Calculated properties

ωB97M-V//ωB97X-D3(BJ) run on the gas-phase dissociative ionization e⁻ + IrCp(CO)(thf) → IrCp(thf) + CO⁺ + 2 e⁻, thf: tetrahydrofuran (remark: not checked against measurements; a ground state's spin is unsure) finished: thermochemical onset at 0 K = 16.91 eV
PBE0-D3(BJ)//ωB97X-D3(BJ) run on gas-phase dissociative ionization e⁻ + Pd(NH2)(hfac) → Pd(hfac)⁺ + NH2 + 2 e⁻, hfac: hexafluoroacetylacetonato (remark: not checked against measurements) finished: thermochemical onset at 0 K = 10.72 eV
ωB97M-V//ωB97X-D3(BJ) run on gas-phase ion-pair formation e⁻ + CrCp(CO)(NO) → CrCp(NO)⁻ + CO⁺ + e⁻ (remark: not checked against measurements; spin-contaminated) finished: thermochemical onset at 0 K = 14.03 eV
r²SCAN-D4//ωB97X-D3(BJ) run on the gas-phase ion-pair formation e⁻ + Te(NH2)(NEt2) → Te(NH2)⁻ + NEt2⁺ (rearranged) + e⁻ (remark: not checked against measurements) finished: thermochemical onset at 0 K = 5.33 eV
CCSD(T)//ωB97X-D3(BJ) run on formation of the CO⁺/Fe(CO)2(NH3)⁻ ion pair in electron collisions with free Fe(CO)3(NH3) molecules (remark: not checked against measurements; some of this molecule's thresholds have a large triples correction; spin-contaminated; a ground state's spin is unsure) finished: thermochemical onset at 0 K = 15.24 eV
r²SCAN-D4//ωB97X-D3(BJ) run on gas-phase dissociative ionization e⁻ + SbMe2Ph → SbMe2 + Ph⁺ + 2 e⁻ (remark: not checked against measurements) finished: thermochemical onset at 0 K = 10.94 eV
PBE0-D3(BJ)//ωB97X-D3(BJ) run on the gas-phase ion-pair formation e⁻ + HfCl3(NMe2) → HfCl3⁻ + NMe2⁺ (rearranged) + e⁻ (remark: not checked against measurements) finished: thermochemical onset at 0 K = 8.79 eV
B2GP-PLYP-D3(BJ)//ωB97X-D3(BJ) run on gas-phase dissociative electron attachment e⁻ + Cu(nacnac)(NH3) → Cu(NH3)⁻ (as loosely held pieces) + nacnac, nacnac: N,N'-dimethyl-2,4-pentanediiminato (remark: not checked against measurements; spin-contaminated) finished: thermochemical onset at 0 K = 3.28 eV